{"compound": "Nb2N", "space_group": "P-31m", "system": "Ga migration by the vacancy mechanism, on Nb's site, paired with a vacancy of Nb", "method": "PBEsol on r2SCAN geometries", "remark": "not checked against measurements", "vacancy–solute binding energy, positive for attraction [eV]": 0.37}
{"compound": "Ti2N", "space_group": "P42/mnm, #136", "system": "vacancy-mediated migration of lanthanum, on the Ti sublattice, in a pair with one Ti vacancy", "method": "RPBE on r2SCAN geometries", "remark": "not checked against measurements; the host rearranges differently round the pair and the lone vacancy", "vacancy–solute binding energy, positive for attraction [eV]": 1.54}
{"compound": "NbC", "space_group": "Fm-3m, #225", "system": "vacancy-mediated migration of potassium, on the Nb sublattice, in a pair with one Nb vacancy", "method": "optB86b-vdW on r2SCAN geometries", "remark": "not checked against measurements; may not be converged with the cell's size; the host rearranges differently round the pair and the lone vacancy", "vacancy–solute binding energy, positive for attraction [eV]": 0.51}
{"compound": "IrO2", "space_group": "P42/mnm, #136", "system": "vacancy-mediated migration of zinc, on the Ir sublattice, in a pair with one Ir vacancy", "method": "optB86b-vdW on r2SCAN geometries", "remark": "not checked against measurements; a structure wasn't relaxed in its final electronic state", "vacancy–solute binding energy, positive for attraction [eV]": 0.01}
{"compound": "HfN", "space_group": "Fm-3m", "system": "K migration by the vacancy mechanism, on Hf's site, paired with a vacancy of Hf", "method": "r2SCAN", "remark": "not checked against measurements", "vacancy–solute binding energy, positive for attraction [eV]": 0.00}
{"compound": "HfC", "space_group": "Fm-3m", "system": "Co migration by the vacancy mechanism, on Hf's site, paired with a vacancy of Hf", "method": "optB86b-vdW on r2SCAN geometries", "remark": "not checked against measurements", "vacancy–solute binding energy, positive for attraction [eV]": 1.58}
{"compound": "MoP", "space_group": "P-6m2, #187", "system": "vacancy-mediated migration of germanium, on the P sublattice, in a pair with one P vacancy", "method": "optB86b-vdW on r2SCAN geometries", "remark": "not checked against measurements", "vacancy–solute binding energy, positive for attraction [eV]": 0.01}
{"compound": "ZrN", "space_group": "Fm-3m, #225", "system": "vacancy-mediated migration of antimony, on the Zr sublattice, in a pair with one Zr vacancy", "method": "optB86b-vdW on r2SCAN geometries", "remark": "not checked against measurements", "vacancy–solute binding energy, positive for attraction [eV]": 0.28}
{"compound": "RuAl", "space_group": "Pm-3m, #221", "system": "vacancy-mediated migration of vanadium, from substitutional V on the Ru sublattice plus an Ru vacancy, the most stable pair having V on an Al site", "method": "r2SCAN", "remark": "not checked against measurements; the host rearranges differently round the pair and the lone vacancy", "vacancy–solute binding energy, positive for attraction [eV]": 0.69}
{"compound": "CoSi2", "space_group": "Fm-3m, #225", "system": "vacancy-mediated migration of cadmium, on the Si sublattice, in a pair with one Si vacancy", "method": "r2SCAN", "remark": "not checked against measurements; a structure wasn't relaxed in its final electronic state; the host rearranges differently round the pair and the lone vacancy", "vacancy–solute binding energy, positive for attraction [eV]": 1.00}
{"compound": "Ti2CN", "space_group": "I41/amd, #141", "system": "vacancy-mediated migration of iron, atomically ordered alloy, impurity substituting for titanium and paired with a vacant titanium site", "method": "r2SCAN", "remark": "not checked against measurements", "vacancy–solute binding energy, positive for attraction [eV]": 0.04}
{"compound": "V2AlC", "space_group": "P63/mmc, #194", "system": "vacancy-mediated migration of hafnium, on the Al sublattice, in a pair with one Al vacancy", "method": "r2SCAN", "remark": "not checked against measurements", "vacancy–solute binding energy, positive for attraction [eV]": 0.03}
{"compound": "RhSi", "space_group": "Pnma, #62", "system": "vacancy-mediated migration of titanium, Rh sublattice, paired with V_Rh, lattice parameters b < a < c", "method": "optB86b-vdW on r2SCAN geometries", "remark": "not checked against measurements", "vacancy–solute binding energy, positive for attraction [eV]": 0.29}
{"compound": "VN", "space_group": "P-6m2, #187", "system": "vacancy-mediated migration of cadmium, substituting for V, as a complex with a vacant V site", "method": "optB86b-vdW on r2SCAN geometries", "remark": "not checked against measurements; a structure wasn't relaxed in its final electronic state", "vacancy–solute binding energy, positive for attraction [eV]": 0.63}
{"compound": "MoC", "space_group": "P-6m2, #187", "system": "vacancy-mediated migration of bismuth, on the Mo sublattice, in a pair with one Mo vacancy", "method": "optB86b-vdW on r2SCAN geometries", "remark": "not checked against measurements; the host rearranges differently round the pair and the lone vacancy", "vacancy–solute binding energy, positive for attraction [eV]": 1.46}
{"compound": "Ni3Si", "space_group": "Pm-3m, #221", "system": "vacancy-mediated migration of magnesium, on the Ni sublattice, in a pair with one Ni vacancy", "method": "PBEsol on r2SCAN geometries", "remark": "not checked against measurements", "vacancy–solute binding energy, positive for attraction [eV]": 0.26}
{"compound": "RuTi", "space_group": "Pm-3m, #221", "system": "vacancy-mediated migration of yttrium, starting from Y_Ru + V_Ru, lowest-energy pair with Y moved to the Ti site", "method": "PBEsol on r2SCAN geometries", "remark": "not checked against measurements; a structure wasn't relaxed in its final electronic state; may not be converged with the cell's size; the host rearranges differently round the pair and the lone vacancy", "vacancy–solute binding energy, positive for attraction [eV]": 1.01}
{"compound": "OsAl", "space_group": "Pm-3m, #221", "system": "vacancy-mediated migration of cobalt, on the Os sublattice, in a pair with one Os vacancy", "method": "optB86b-vdW on r2SCAN geometries", "remark": "not checked against measurements", "vacancy–solute binding energy, positive for attraction [eV]": 0.06}
{"compound": "Ta2AlC", "space_group": "P63/mmc, #194", "system": "vacancy-mediated migration of iridium, on the Al sublattice, in a pair with one Al vacancy", "method": "optB86b-vdW on r2SCAN geometries", "remark": "not checked against measurements", "vacancy–solute binding energy, positive for attraction [eV]": -0.04}
{"compound": "NbN", "space_group": "P-6m2, #187", "system": "vacancy-mediated migration of yttrium, on the Nb sublattice, in a pair with one Nb vacancy", "method": "RPBE on r2SCAN geometries", "remark": "not checked against measurements", "vacancy–solute binding energy, positive for attraction [eV]": 0.73}
{"compound": "NiSi2", "space_group": "Fm-3m, #225", "system": "vacancy-mediated migration of tin, on the Si sublattice, in a pair with one Si vacancy", "method": "optB86b-vdW on r2SCAN geometries", "remark": "not checked against measurements", "vacancy–solute binding energy, positive for attraction [eV]": 0.45}
{"compound": "NiSi", "space_group": "Pnma, #62", "system": "vacancy-mediated migration of antimony, Si sublattice, paired with V_Si, lattice parameters b < a < c", "method": "PBEsol on r2SCAN geometries", "remark": "not checked against measurements", "vacancy–solute binding energy, positive for attraction [eV]": 0.51}
{"compound": "RhAl", "space_group": "Pm-3m, #221", "system": "vacancy-mediated migration of potassium, on the Al sublattice, in a pair with one Al vacancy", "method": "PBEsol on r2SCAN geometries", "remark": "not checked against measurements", "vacancy–solute binding energy, positive for attraction [eV]": -0.08}
{"compound": "TiSi2", "space_group": "Fddd", "system": "Sb migration by the vacancy mechanism, on Si's site, paired with a vacancy of Si, axes a < b < c", "method": "optB86b-vdW on r2SCAN geometries", "remark": "not checked against measurements", "vacancy–solute binding energy, positive for attraction [eV]": 0.50}
{"compound": "Au", "space_group": "Fm-3m, #225", "system": "vacancy-mediated migration of silicon, on the Au sublattice, in a pair with one Au vacancy", "method": "PBEsol on r2SCAN geometries", "remark": "not checked against measurements; the host rearranges differently round the pair and the lone vacancy", "vacancy–solute binding energy, positive for attraction [eV]": -0.05}
{"compound": "Ru2Al3", "space_group": "I4/mmm, #139", "system": "vacancy-mediated migration of cobalt, on the Al sublattice, in a pair with one Al vacancy", "method": "PBEsol on r2SCAN geometries", "remark": "not checked against measurements", "vacancy–solute binding energy, positive for attraction [eV]": 0.19}
{"compound": "WC", "space_group": "P-6m2, #187", "system": "vacancy-mediated migration of gold, on the C sublattice, in a pair with one C vacancy", "method": "r2SCAN", "remark": "not checked against measurements; the host rearranges differently round the pair and the lone vacancy", "vacancy–solute binding energy, positive for attraction [eV]": 0.85}
{"compound": "Ti3SiC2", "space_group": "P63/mmc", "system": "In migration by the vacancy mechanism, on Si's site, paired with a vacancy of Si", "method": "RPBE on r2SCAN geometries", "remark": "not checked against measurements", "vacancy–solute binding energy, positive for attraction [eV]": -0.02}
{"compound": "Mo2C", "space_group": "Pbcn, #60", "system": "vacancy-mediated migration of beryllium, replacing molybdenum, paired with a molybdenum vacancy, with a < c < b", "method": "optB86b-vdW on r2SCAN geometries", "remark": "not checked against measurements", "vacancy–solute binding energy, positive for attraction [eV]": 0.28}
{"compound": "Ta2C", "space_group": "P-3m1, #164", "system": "vacancy-mediated migration of niobium, on the Ta sublattice, in a pair with one Ta vacancy", "method": "RPBE on r2SCAN geometries", "remark": "not checked against measurements", "vacancy–solute binding energy, positive for attraction [eV]": 0.06}
{"compound": "Pd2Si", "space_group": "P-62m, #189", "system": "vacancy-mediated migration of zinc, on the Pd sublattice, in a pair with one Pd vacancy", "method": "RPBE on r2SCAN geometries", "remark": "not checked against measurements", "vacancy–solute binding energy, positive for attraction [eV]": 0.05}
{"compound": "V2N", "space_group": "P-31m, #162", "system": "vacancy-mediated migration of sodium, substituting for V, as a complex with a vacant V site", "method": "PBEsol on r2SCAN geometries", "remark": "not checked against measurements", "vacancy–solute binding energy, positive for attraction [eV]": 0.90}